Simulation summary

Calculations on a neutral Pb-on-Se antisite (PbSe) (next to 2 Cd and 4 Sn) in Cd1 Pb1 Se4 Sn2 [Pmmm, no. 47] (pure-element reservoirs, 32-atom supercell) with SevenNet-l3i5 (machine-learned potential) yield a ΔE$_f$ of 2.1 eV.
Calculations on the (11-20) surface of Ir7Rh2 [P-31m] (4.7 Å film) with DFT-PBEsol yield a γ$_{surf}$ of 3.2 J m⁻².
With r2SCAN+SOC, we obtain for Ti substituting for Zr (TiZr) (9-fold site) in Ga5 Zr3 [Cmcm, no. 63] (sublattice concentration 1/12) a N(E) within ~0.4 eV of E$_F$ of 0.360 states/eV per atom.
With DFT (r2SCAN), we obtain for the (100) surface of KBH4 [P42/nmc] (7.0 Å film) an EA of 0.7 eV.
Calculations on Ca2 Cd1 Pt2 [Immm, no. 71] with DFT-PBEsol yield a N(E) within ~0.2 eV of E$_F$ of 0.412 states/eV per atom.
Calculations on CaMgF4 [C2/c] with DFT (r2SCAN) yield a theoretical lowest direct bandgap of 7.937 eV.
Calculations on Bi2 Fe1 O6 Sn1 [P2$_1$/c, no. 14] with DFT-PBEsol yield a K$_0$ of 152 GPa.
With hybrid DFT (HSE06), we obtain for the Au2 Bi2 Sn1 (010) surface [P2$_1$/m, no. 11] (thickness t = 4.3 Å) a theoretical E$_g$ of 0.0 eV.
With r2SCAN+SOC, we obtain for the Ir1 Sr2 Zn1 (11$\bar{2}$0) surface [R3m, no. 160] (thickness t = 6.5 Å) a N(E) within ~0.2 eV of E$_F$ of 0.709 states/eV per atom.
With HSE12, we obtain for the (100) surface of stannite Cu2HgGeS4 [I-42m] (5.5 Å film) an E$_{vac}$ − E$_{VBM}$ of 6.6 eV.
Calculations on a neutral Zr vacancy (VZr) (11-fold site) in As4 Ti4 Zr3 [Immm, no. 71] (pure-element reservoirs, 33-atom supercell) with MACE-MPA-0 (machine-learned potential) yield a ΔE$_f$ of 2.2 eV.
Calculations on a (010) film of Br3 Ca1 In1 (≈14-Å-thick layer) with DFT (r2SCAN) yield an EA of 2.9 eV.
With hybrid DFT (HSE06), we obtain for Au3 Ga1 Sr2 [Pmm2, no. 25] a theoretical E$_g$ of 0.0 eV.
With DFT (r2SCAN), we obtain for the Al1 O5 Ti2 (001) surface [Cmcm, no. 63] (thickness t = 14.5 Å) a work function of 3.2 eV.
With DFT (r2SCAN), we obtain for the Au2 Ga2 Y1 (100) surface [I4/mmm, no. 139] (thickness t = 4.0 Å) a work function of 4.5 eV.
Calculations on a (010) film of Al4 Co1 Ti1 (roughly 10 angstroms thick, using the ordered phase's crystallographic axes, outermost aluminum atoms replaced by platinum) with DFT-PBEsol yield a mean NN distance of 2.455 Å, a height difference Δz between the highest and lowest atoms of 8.017 Å and a distance from a substituted site to the nearest host atom in the film of 2.421 Å.
With DFT-PBEsol, we obtain for F substituting for C (FC) (site 1 of 3) in C3 Mo1 N1 Ti3 [R3m, no. 160] (sublattice concentration 1/12) a substitution energy of -2.4 eV.
Calculations on the Ge2 Sn1 Te4 (110) surface [C2/m, no. 12] (thickness t = 15.5 Å) with hybrid DFT (HSE06) yield a N(E) within ~0.2 eV of E$_F$ of 0.251 states/eV per atom.
Calculations on Pb substituting for In (PbIn) in ordered In$_{0.5}$Ga$_{0.5}$Sb [Pmc2$_1$, no. 26] (sublattice concentration 1/8) with PET-OMat-S (machine-learned potential) yield a substitution energy of 0.7 eV.
With DFT (r2SCAN), we obtain for Au1 Ba1 Cu1 [P$\bar{6}$m2, no. 187] a lattice parameter along the a axis of 4.553 Å and a c-axis length of 4.428 Å.
With DFT-PBEsol, we obtain for Al2 In3 Li1 S4 Se4 [P$\bar{4}$, no. 81] a formation energy from the elements of -0.8 eV atom⁻¹.
With DFT-PBEsol, we obtain for a (010) film of Ag1 Au2 Ge1 Sr1 (t$_{film}$ ≈ 9 Å, surface ∥ parent {100}_tet) a lattice parameter along the a axis of 4.399 Å, a unit-cell edge length b of 10.90 Å, a mean NN distance of 2.680 Å and a height difference Δz between the highest and lowest atoms of 7.682 Å.
With HSE12, we obtain for the Hg1 Li2 Se4 Si1 (100) surface [I$\bar{4}$2m, no. 121] (thickness t = 8.6 Å) an EA of 4.0 eV.
With DFT-PBEsol, we obtain for a neutral Al-on-W antisite in Ti2WAl [P4/mmm] (32-atom cell, from the pure elements) a ΔE$_f$ of -0.5 eV.